First-principles data

According to r²SCAN, trigonal CdMg₄O₆Zn (P3̄m1, trigonal) (-1.6% [0001] uniaxial strain) has a mean transverse strain of 0.367 %.
According to r²SCAN, D019 Co₃W (-1% [0001] uniaxial strain) has a mean transverse strain of 0.182 %.
At the r²SCAN level, Pd8Te (I4/mmm) (+1% uniaxial strain along [001]) shows a mean transverse strain of -0.421 %.
According to r²SCAN, tetragonal zirconia (ZrO₂) (P4₂/nmc, tetragonal) (+2% [001] uniaxial strain) has a mean transverse strain of -0.197 %.
At the r2SCAN+D3(BJ) level, Zr2SSeTe2 (P3m1) (-0.5% uniaxial strain along [11-20]) shows a mean transverse strain of 0.104 %.
According to PBEsol, rhombohedral GdKTe₂ (R3̄m, rhombohedral) (-0.8% [0001] uniaxial strain) has a mean transverse strain of 0.215 %.
According to r²SCAN, tetragonal Cu₂O₂Sr (I4₁/amd, tetragonal) (+1% [001] uniaxial strain) has a mean transverse strain of -0.489 %.
At the r²SCAN level, trigonal AlBP₂ (P3m1, trigonal) (+2% [112̄0] uniaxial strain) shows a mean transverse strain of -0.327 %.
According to HSE06, C40 CrSi2 (P6222) (+3% uniaxial strain along [11-20]) has a mean transverse strain of -0.451 %.
At the r²SCAN level, γ-CuTi-type AgTi (+2.4% [110] uniaxial strain) shows a mean transverse strain of -0.934 %.
According to r²SCAN, In3NAsSb (P3m1) (-0.5% uniaxial strain along [1-100]) has a mean transverse strain of 0.173 %.
At the r²SCAN level, tetragonal AgInMnZn (P4mm, tetragonal) (-0.75% [110] uniaxial strain) shows a mean transverse strain of 0.194 %.